Computed values

| compound | symmetry | theory | result |
|---|---|---|---|
| PuRb₂F₆ | R-3m, rhombohedral | r2SCAN+rVV10 | shear modulus 3 GPa; Young's modulus 8 GPa |
| PrOI | P4/nmm, tetragonal | optB86b-vdW | density 6.11 g/cm³; energy above competing phases -149 meV/atom |
| VMnO₂ | R-3m, rhombohedral | r2SCAN | calculated least direct gap 1.31 eV |
| PaYBr₈ | I-4, tetragonal | r2SCAN+rVV10 | magnetic moment 0.00 μB/atom |